DFT results

According to RPBE, transgranular (lattice) diffusion of P in fcc Rh (remark: the same calculation in r2SCAN missed its lab check) has an excess energy of P on a substitutional site over the most favorable P configuration there of 0.00 eV, an energy of the P–vacancy pair on the Rh lattice sites above the P ground-state configuration there of 1.25 eV and an E(P interstitial or interstitialcy) − E(most stable P state there) of 0.80 eV.
According to r2SCAN, P diffusion along the coincidence interface of Mo(001) with TiN(001) (matched at 8:9 surface cells, rotated by 45°, TiN strained by -0.7% and -0.7%) (remark: this method missed its lab check; an idealized interface) has an excess energy of P on a substitutional site over the most favorable P configuration there of 0.00 eV, an energy of the P–vacancy pair on the Mo lattice sites above the P ground-state configuration there of 0.64 eV and an E(P interstitial or interstitialcy) − E(most stable P state there) of 1.19 eV.